* Mg3CdCu8 (P-4m2), neutral Cu-on-Mg antisite (next to 12 Cu and 4 Mg), 24-atom cell, from the pure elements: PET-OMAD-S (machine-learned potential) E_f 0.8 eV